Ga5P3As2 (#44)
functional: TASK
remark: doubtful
electron effective mass m*: 0.20 m_e

CoVO4 (100) (#12), 11.0 Å slab
functional: LDA
remark: doubtful: it includes the strain energy of another functional's geometry
surface energy σ: 1.34 J/m²

Ti4Sn2CP (#164), substitutional silicon on the carbon site (SiC), 1 out of 4
functional: r²SCAN
substitutional energy: 1.94 eV

Al2Cu, thin film exposing the (010) face, parent-cubic {110} orientation, thickness of about 8 Å, with replacement of the outermost copper by cobalt
functional: rev-vdW-DF2
work function φ: 4.27 eV

Co3Si (I4/mmm), (100) surface, 3.5 Å film
functional: BLYP
work function φ: 4.04 eV

Hf3Co4Ge2Si2 (Immm)
functional: r2SCAN+rVV10
density of states within about 0.4 eV of the Fermi energy: 0.586 states/eV per atom

LaAu2GaSi (#129)
functional: HSE06
density of states within about 0.2 eV of the Fermi energy: 0.295 states/eV per atom

Rb2LiCrBr6 (10-10) (#164), 18.9 Å slab
functional: r2SCAN+rVV10
surface energy σ: 0.19 J/m²

FePt3 (#123), substitutional titanium on the platinum site (TiPt) (site 2 of 2), 1 out of 24
functional: PET-OMat-S (machine-learned potential)
substitutional energy: -2.07 eV

MgRh5Zn4 (P4/mmm), (110) surface, 8.5 Å film
functional: HISS
work function φ: 4.71 eV

HfTiSe2Te2 (#8), isolated sheet, thickness 1 layer
functional: r2SCAN+D3(BJ)
energy of cleavage: 0.37 J/m²

TiMoSe4 (#12)
functional: rev-vdW-DF2
calculated band gap: 0.00 eV